Calculated properties

* Ge3Si3N8 in R3, #146, +1.5% biaxial strain in the (0001) plane: PET-OMat-S (machine-learned potential) energy relative to the unstrained cell 7.181 meV/atom, mean in-plane stress, positive in tension 7.112 GPa
* CrBr3, sheet: GGA-PBEsol lattice constant a 6.292 Å, mean distance to the nearest neighbour 2.479 Å, height between the outermost atoms 2.838 Å